First-principles data

(001) Al₂O₃ surface in C2/c, monoclinic, d_slab = 11.6 Å by HSE06 -> CBM depth below vacuum 1.9 eV; vs observed: Al2O3 (phase not stated): electron affinity = 1.35 eV
(110) F₆K₂Ni surface in Fm3̄m, cubic, d_slab = 11.4 Å by HISS -> CBM depth below vacuum 5.8 eV
(311) c-Si surface, hydrogen-terminated film, 16.4 Å thick by N12 -> CBM depth below vacuum 3.6 eV
(001) Al₂GeMgO₆ surface in C2/c, monoclinic, d_slab = 10.0 Å by r2SCAN -> CBM depth below vacuum 4.1 eV